Calculations on Te<sub>Se</sub> (site 1 of 5) in Zr<sub>2</sub>Hf<sub>3</sub>Se<sub>10</sub> (space group P-3m1) (1 out of 30) with r2SCAN+D3(BJ) yield an a-axis lattice constant of 3.772 angstrom, a c-axis lattice parameter of 31.12 angstrom, an average distance from the dopant site to its 3 nearest neighbors of 2.873 angstrom and a change in cell volume per atom of 0.900 %.